DFT results

PBEsol + non-self-consistent spin-orbit coupling on rescaled r2SCAN geometries predicts that an unsupported 3.05-nm-thick nanosheet with (112) faces, made of Al$_{3}$Hf (I4/mmm, no. 139) (D0_22 structure, 13 atomic layers thick) has a density of states at the Fermi level of 0.360 states/(eV atom).

DFT (PBEsol) gives randomly distributed substitutional Cu on Ni sites in nickel monoaluminide (Pm$\bar{3}$m, no. 221) (concentration 12% on the nickel sublattice, 6.1 per 100 sites overall) a density of states at the Fermi level of 0.36 states/(eV atom).

LDA on PBEsol geometries predicts that randomly distributed substitutional Mg on Ti sites in titanium disilicide (Fddd, no. 70) (concentration 19% on the titanium sublattice, 6.2 per 100 sites overall) has a density of states at the Fermi level of 0.40 states/(eV atom).

LDA on PBEsol geometries predicts that randomly placed Ta atoms on Ru sites in Ru (P63/mmc) (6.2 per 100 lattice sites) has a density of states at the Fermi level of 0.79 states/(eV atom).